Calculated properties

formula; space group; case; method; remark; result
orthorhombic ScCuSe2; Pnma; -; DFT (PBEsol); -; V/N 19.9 Å^3/atom
tetragonal SnTe3; P4/mmm; -; DFT (r2SCAN); -; lowest zone-centre optic mode frequency (negative when imaginary) 11.41 cm-1
rhombohedral ZnSiN2; R-3m; -; GLLB-SC; -; directional harmonic mean hole mass ⟨1/mh*⟩⁻¹ 0.714 m_0
monoclinic Hf2TiS2Se4; C2/m; -; rVV10; -; enthalpy of formation -1.34 eV per atom
rhombohedral GeSn2S3Se3; R3; -; HISS; -; theoretical band-gap energy 1.55 eV
orthorhombic La2NiZn; Amm2; -; HISS; without LO-TO splitting; maximum zone-center phonon frequency (no LO-TO splitting) 183 cm-1
hexagonal ScAuO2; P63/mmc; under biaxial strain of +1% in the (0001) plane; DFT (PBEsol); -; "directional harmonic mean hole mass ⟨1/mh*⟩⁻¹ 0.638 m_0; strain energy Es 1.628 meV per atom; average of the two in-plane principal stresses (tension taken as positive) 2.067 GPa"
rhombohedral ScVO3; R3c; -; DFT (r2SCAN); -; "mass per unit volume 4.429 g/cc; avg. NN distance rNN 1.997 Å; unit cell dimension a 5.180 Å; lattice parameter c 13.93 Å; average distance from V to its 6 nearest neighbors 2.027 Å; average distance from Sc to its 6 nearest neighbors 2.124 Å"
tetragonal Ta3NbRh4; I4/mmm; -; HSE12s; without LO-TO splitting; maximum zone-center phonon frequency (no LO-TO splitting) 236 cm-1
orthorhombic AlZrZnSn; Pmmm; -; DFT (PBEsol); -; electron-phonon resistivity at 300 K 20.7 μΩ-cm
RbLiZnF6; P312; +1.5% uniaxial strain along [0001]; DFT (r2SCAN); -; V/N 15.5 Å^3/atom
tetragonal InAlSb2; P-4m2; -; LAK; -; V/N 34.0 Å^3/atom